Calculated properties

1. bixbyite Y₂O₃, substitutional Ge impurity at the Y site next to a substitutional N impurity at the O site, charge -1, spin 1/2, on the Y site with 6 O at a mean 2.28 Å, about C1 symmetry, nucleus: Ge with 1 N at 1.82 Å and 2 O at 1.91 to 1.95 Å, part of the defect and with the most spin: DD-PBE0 on HSE06 geometries (remark: this charge is never the stable one) quadrupole coupling eQVzz/h of ⁷³Ge 65.8 MHz, net spin on the atom (in its Voronoi cell) 0.469 electrons
2. rutile GeO₂, substitutional Au impurity at the Ge site, charge -1, spin 1, about D2h symmetry, nucleus: Ge with 6 O at 1.81 to 1.92 Å, 3.47 Å from the atom with the most spin, mean of 4 alike: hybrid DFT (HSE06) quadrupole coupling eQVzz/h of ⁷³Ge 31.8 MHz, field-gradient asymmetry η 0.42, net spin on the atom (in its Voronoi cell) 0.003 electrons, net s spin on the atom (in its PAW sphere) 0.002 electrons, net p spin on the atom (in its PAW sphere) 0.002 electrons, net d spin on the atom (in its PAW sphere) 0.001 electrons